{"compound": "Co2P2SeS", "space_group": "P2_1", "method": "LDA+U", "volume [Å³/atom]": 13.1}
{"compound": "KLiZrF6", "space_group": "P312", "method": "SCAN+rVV10", "volume [Å³/atom]": 15.4}
{"compound": "Cd2Zn", "space_group": "C2/m", "method": "r2SCAN meta-GGA", "volume [Å³/atom]": 19.8}
{"compound": "CdZn3Se3Te", "space_group": "Cm", "system": "-1.5% uniaxial strain along [001]", "method": "Stillinger-Weber (force field)", "volume [Å³/atom]": 25.2}